orthorhombic H2NaPd3 [Cmmm] by r²SCAN => crystal density 8.36 g/cm³, cohesive energy E_c 3.20 eV per atom, density of states at the Fermi energy 0.238 per eV per atom
BiRhS [Pca21] by r2SCAN+D4 => crystal density 9.74 g/cm³, formation energy ΔE_cp relative to the most competing phases 26 meV/atom; vs measured: BiRhS (pyrite-type derivative, P213): density 9.88 g/cm³ (298 K, X-ray density)
rhombohedral BaBr2 [R3m] by r²SCAN => crystal density 3.85 g/cm³, formation energy ΔE_cp relative to the most competing phases 228 meV/atom, cohesive energy E_c 3.88 eV per atom; vs measured: BaBr2 (Pnma): density 4.8 g/cm³ (298 K), cohesive energy 275.8 kcal/mol
monoclinic Lu4Nb2O11 [P2] by r²SCAN => crystal density 8.21 g/cm³, cohesive energy E_c 7.06 eV per atom
trigonal OPTh [P-3m1] by r²SCAN => crystal density 7.39 g/cm³, cohesive energy E_c 6.45 eV per atom
tetragonal LiMg2Zr [P4/mmm] by r²SCAN => crystal density 2.84 g/cm³, cohesive energy E_c 2.67 eV per atom, density of states at the Fermi energy 0.522 per eV per atom
rhombohedral Ba7Ho2O24Ti7 [R3] by r²SCAN => crystal density 6.27 g/cm³, formation energy ΔE_cp relative to the most competing phases 43 meV/atom
cubic AlH6LiRb2 [Fm-3m] by rev-vdW-DF2 => crystal density 2.70 g/cm³, formation energy ΔE_cp relative to the most competing phases 17 meV/atom
rhombohedral GaPd4Si3 [R3] by r2SCAN+rVV10 => crystal density 8.57 g/cm³, formation energy ΔE_cp relative to the most competing phases 133 meV/atom, cohesive energy E_c 4.83 eV per atom, density of states at the Fermi energy 0.36 per eV per atom
hexagonal Al6Fe2NaSi3 [P6/mmm] by GGA-PBE => crystal density 3.23 g/cm³, formation energy ΔE_cp relative to the most competing phases -4 meV/atom, cohesive energy E_c 4.03 eV per atom, density of states at the Fermi energy 0.21 per eV per atom
LiTmCu2O4 [P-1] by r²SCAN => crystal density 6.98 g/cm³, formation energy ΔE_cp relative to the most competing phases 68 meV/atom
cubic Ba2Ni [Pa-3] by r²SCAN => crystal density 4.80 g/cm³, cohesive energy E_c 2.77 eV per atom, density of states at the Fermi energy 0.51 per eV per atom
monoclinic Cl2IIr [C2/m] by r2SCAN+rVV10 => crystal density 6.30 g/cm³, formation energy ΔE_cp relative to the most competing phases 7 meV/atom, cohesive energy E_c 3.49 eV per atom
rock-salt BaSe by r2SCAN+rVV10 => crystal density 4.98 g/cm³, formation energy ΔE_cp relative to the most competing phases -340 meV/atom, cohesive energy E_c 4.86 eV per atom; vs measured: density 5.02 g/cm³ (cubic, 298 K), cohesive energy 191 kcal/mol (298 K)
TaSbO4 [P21/c] by r²SCAN => crystal density 7.06 g/cm³, formation energy ΔE_cp relative to the most competing phases 46 meV/atom, cohesive energy E_c 6.02 eV per atom; vs measured: TaSbO4 (stibiotantalite, Pna21): density 7.53 g/cm³ (calculated from X-ray cell)
orthorhombic O4PSc [Cmcm] by r²SCAN => crystal density 3.29 g/cm³, formation energy ΔE_cp relative to the most competing phases 61 meV/atom, cohesive energy E_c 6.23 eV per atom; vs measured: O4PSc (tetragonal, I41/amd): density 3.7 g/cm³